DFT results

We ran r2SCAN on the (10-14) surface of HfNbC2 (space group R-3m) and found that its surface energy is 1.67 J/m². When Cs$_{5}$CuGe$_{2}$S$_{8}$(011) (space group Immm, orthorhombic) is calculated with r2SCAN, the surface energy is 0.17 J/m². When H$_{30}$Li$_{6}$Mn$_{5}$Nb$_{4}$(101) (space group I-4, tetragonal) (treated as non-magnetic) is calculated with r2SCAN, the surface energy is 1.00 J/m². We ran r2SCAN+rVV10 on the (001) surface of PdTe2O5 (space group P-421m) and found that its surface energy is 0.31 J/m². When the (021) surface of BiPaS4 (space group Pmc21) is calculated with r2SCAN+rVV10, the surface energy is 0.55 J/m². When the (103) surface of NbAs (space group I41md) is calculated with r2SCAN, the surface energy is 1.96 J/m². We ran r2SCAN on C$_{2}$O$_{6}$RbSc(10-1) (space group C2/c, monoclinic) and found that its surface energy is 0.37 J/m². We ran r2SCAN on Be$_{3}$Cs$_{2}$F$_{12}$Mg$_{2}$(100) (space group P2$_{1}$3, cubic) and found that its surface energy is 0.60 J/m². We ran r2SCAN on the (001) surface of YMn2SnSi (space group I4mm) and found that its surface energy is 1.30 J/m². We ran r2SCAN+rVV10 on BiCd$_{2}$Cl$_{7}$(10-2) (space group P2$_{1}$, monoclinic) and found that its surface energy is 0.17 J/m². We ran PBEsol on MgMo$_{3}$N$_{6}$V(11-22) (space group P6$_{3}$22, hexagonal) and found that its surface energy is 2.30 J/m². When F$_{6}$TiV(100) (space group Fm-3m, cubic) is calculated with r2SCAN, the surface energy is 0.54 J/m². When AlLu$_{2}$Ni$_{9}$(010) (space group Cmmm, orthorhombic) is calculated with r2SCAN, the surface energy is 2.09 J/m². We ran r2SCAN on Au$_{2}$CrNbV$_{4}$(201) (space group P-4m2, tetragonal) and found that its surface energy is 2.20 J/m². We ran r2SCAN on orthorhombic LiO$_{2}$(101) and found that its surface energy is 0.26 J/m². We ran r2SCAN on the (010) surface of Li2Mn2GaTe5 (space group P21) and found that its surface energy is 0.28 J/m². When BeCo$_{2}$Hf(100) (space group Fm-3m, cubic) is calculated with r2SCAN, the surface energy is 2.31 J/m². We ran PBEsol on the (111) surface of LaTiN2 (space group P4/nmm) and found that its surface energy is 1.44 J/m². We ran r2SCAN on the (001) surface of Ti2VMn2C2 (space group I4/mmm) and found that its surface energy is 1.87 J/m². When BCoW(112) (space group Pnma, orthorhombic) (treated as non-magnetic) is calculated with r2SCAN, the surface energy is 3.49 J/m². We ran r2SCAN+rVV10 on sulvanite-type Cu$_{3}$Se$_{4}$Ta(100) (remark: may be polar) and found that its surface energy is 0.78 J/m². When AlGeSe(11-23) (space group P6$_{3}$mc, hexagonal) is calculated with r2SCAN+rVV10 (remark: may be polar), the surface energy is 0.93 J/m². When the (01-12) surface of TiMnRu2Si2 (space group P-3m1) (no spin) is calculated with PBEsol, the surface energy is 2.44 J/m². When Co$_{3}$HfMn$_{3}$Ni(02-21) (space group R-3m, rhombohedral) is calculated with r2SCAN, the surface energy is 2.36 J/m².